Calculated properties

compound	space group	case	functional	remark	change in harmonic wavenumber when the defect's boron-11 atom is replaced by boron-10 [cm⁻¹]
wurtzite GaN	P63mc	B on Ga's site next to Li on Ga's site, charge -2, C1 symmetry, local vibrational mode: the 6th highest of 8 found about its light atoms, in a phonon gap	r2SCAN meta-GGA	its lab check passed, but had no case like this; further local modes may be missing	3.2